DFT results

In₂Al₃As₅ (I4̄m2) (under 2 GPa) was studied in r²SCAN (remark: without LO-TO splitting), where its highest zone-center phonon equals 385 cm⁻¹.
Sn₃Si (Pmma) was studied in GGA-PBEsol, where its lowest optical phonon at the zone centre (negative if imaginary) equals 33.86 cm⁻¹.
LaScNi₄In₂ (P6̄m2) was studied in PET-OMat-S (machine-learned potential), where its shear modulus (Hill average) equals 33.35 GPa, its Young's modulus (Hill average) equals 88.96 GPa, its elastic constant C11 equals 150.7 GPa, its elastic constant C12 equals 85.92 GPa, its elastic constant C13 equals 58.30 GPa and its elastic constant C33 equals 114.4 GPa.
Zn₃Pt₆CoNi₂ (C2/m) was studied in r²SCAN, where its lowest optical phonon at the zone centre (negative if imaginary) equals 53.02 cm⁻¹.
Ca2OsO6 (P-3) (on the lattice of Sr2OsO6) was studied in r2SCAN+D3(BJ) (remark: without LO-TO splitting), where its highest zone-center phonon equals 801 cm⁻¹.
K₂BaW₂O₈ (R3̄m) was studied in r²SCAN (remark: doubtful), where its hole mass (harmonic mean over directions) equals 4.099 m_e.
CdHgSeTe (R3m) (+3% biaxial strain in the (0001) plane, other dimensions held) was studied in HSE12, where its computed smallest direct gap equals 0.414 eV, its energy relative to the unstrained cell equals 17.93 meV/atom and its mean in-plane stress, positive in tension equals 2.796 GPa.
Within GGA-PBEsol, Heusler TiCu₂Al is found to have a density of states within about 0.2 eV of the Fermi level of 0.422 states/eV per atom, a mean Fermi velocity of 4.985 10⁵ m/s, a Drude plasma energy (mean over directions) of 4.745 eV and a resistivity times mean free path, ρλ (mean over directions) of 11.34 10⁻¹⁶ Ω m².
Within PBEsol+SOC, CuTaGe (I4/mmm) (remark: doubtful: it includes the strain energy of another functional's geometry) is found to have a formation energy of -0.23 eV per atom.
Within HISS+SOC, HfSe2Cl2 (P-1) is found to have a computed smallest direct gap of 2.708 eV.
Within DFT-LDA, MgHgPb₂As₃P (P1) is found to have a volume of 28.2 Å³ per atom.
Within BEEF-vdW, TaSnSSe₃ (P3m1) (strained +3% in shear between [112̄0] and [11̄00]) is found to have a density of states within about 0.2 eV of the Fermi level of 0.418 states/eV per atom, an energy relative to the unstrained cell of 2.902 meV/atom and a shear stress of 1.182 GPa.